compound	symmetry	system	functional	remark	result	experiment
Ga4TeSe3	P63mc	+1.5% uniaxial strain along [1-100]	r2SCAN+D4	-	mh* (harmonic average over directions) 0.216 m0	-
Nb3WS6	R3	-	r2SCAN meta-GGA	doubtful: the average over energy may be far from the value at the Fermi level itself, and can even change the other way	DOS within ~0.2 eV of EF 0.607 states/eV per atom	-
monoclinic WO3	P2_1/c, #14	+1% biaxial strain in the (010) plane	DD-RSH-CAM+SOC	-	theoretical E_gap 3.3 eV	unstrained WO3 (P21/c): band gap 2.6 eV (bulk)
Y2AgGe6	Amm2	-	r2SCAN meta-GGA	-	theoretical E_gap 0.0 eV	-
orthorhombic Pb3HgS3Se	Pmmm, #47	-	DFT (PBEsol)	-	mean atomic volume 25 Å3/atom	-
monoclinic Pb8S5Se3	Cm, #8	Cm order with 42% unlike pairs	PET-OMat-S (machine-learned potential)	-	bulk modulus B 48 GPa	-
cubic TiLaO3	Pm-3m, #221	at 4 GPa	mBEEF	-	DOS within ~0.2 eV of EF 0.425 states/eV per atom	-
SrMg2Sb2O8	R-3	+1.5% biaxial strain in the (0001) plane	r2SCAN meta-GGA	-	me* 0.38 m0	-
cubic Zn3CrSe4	P-43m, #215	spins ferromagnetic	r2SCAN-L	-	total magnetic moment per atom 0.5 Bohr magnetons per atom	-
tetragonal In8CuPdNi2	P422, #89	-	rVV10	-	DOS within ~0.4 eV of EF 0.459 states/eV per atom	-
trigonal Mg2SiO4	P-3m1, #164	-	MGGAC	-	median optical excitation energy 13.86 eV	-
cubic Pt6Ti2B	Fm-3m, #225	-	MACE-MPA-0 (machine-learned potential)	-	E_form -0.6 eV atom⁻¹	-